DFT results

hexagonal As$_{2}$NiTi$_{2}$ (P6$_{3}$/mmc) / DFT-r2SCAN / average Bader charge of Ti: 1.45 e / average Bader charge of Ni: -0.42 e / average Bader charge of As: -1.23 e
orthorhombic CrCuS$_{4}$Sn (Imma) / DFT-r2SCAN / average Bader charge of Cu: 0.60 e / average Bader charge of Cr: 1.41 e / average Bader charge of Sn: 1.68 e / average Bader charge of S: -0.92 e
trigonal I$_{6}$MnNp (P$\bar{3}$1m) / r2SCAN+U+rVV10 / average Bader charge of Mn: 1.18 e / average Bader charge of Np: 1.88 e / average Bader charge of I: -0.51 e
monoclinic C$_{4}$H$_{5}$GdN$_{2}$O$_{7}$S (P2$_{1}$/c) / r2SCAN+rVV10 / average Bader charge of Gd: 2.30 e / average Bader charge of C: 0.93 e / average Bader charge of O: -1.36 e / average Bader charge of N: -1.33 e / average Bader charge of H: 0.42 e / average Bader charge of S: 4.09 e
tetragonal As$_{2}$InPt$_{7}$ (I4/mmm) / DFT-r2SCAN / average Bader charge of Pt: -0.30 e / average Bader charge of In: 1.18 e / average Bader charge of As: 0.46 e
LaYAsTe (R3m) / r2SCAN+rVV10 / average Bader charge of La: 1.55 e / average Bader charge of Y: 1.76 e / average Bader charge of As: -1.91 e / average Bader charge of Te: -1.40 e
tetragonal Au$_{5}$Hf$_{3}$ (P4/mmm) / DFT-r2SCAN / average Bader charge of Hf: 1.80 e / average Bader charge of Au: -1.08 e
cubic C$_{6}$V$_{23}$ (Fm$\bar{3}$m) / DFT-r2SCAN / average Bader charge of V: 0.51 e / average Bader charge of C: -1.96 e
triclinic C$_{30}$H$_{26}$N$_{8}$NiO$_{4}$S$_{6}$ (P$\bar{1}$) / r2SCAN+rVV10 / average Bader charge of Ni: 0.54 e / average Bader charge of C: 0.15 e / average Bader charge of O: -0.50 e / average Bader charge of N: -0.91 e / average Bader charge of H: 0.10 e / average Bader charge of S: 0.28 e
hexagonal AlAuLi (P6$_{3}$/mmc) / DFT-r2SCAN / average Bader charge of Li: 0.86 e / average Bader charge of Au: -2.44 e / average Bader charge of Al: 1.59 e
C15H16N2O (Cc) / r2SCAN+rVV10 / average Bader charge of C: 0.19 e / average Bader charge of H: 0.07 e / average Bader charge of O: -1.28 e / average Bader charge of N: -1.32 e
tetragonal B$_{2}$Co$_{5}$InSc$_{2}$ (P4/mbm) / DFT-r2SCAN / average Bader charge of Sc: 1.55 e / average Bader charge of Co: -0.41 e / average Bader charge of In: 0.06 e / average Bader charge of B: -0.55 e